Compound & Symmetry & Method & Calculated smallest direct gap [eV] \\
\hline
Mg₃CdBeSeTe₄ & #8 & DD-RSH-CAM & 2.776 \\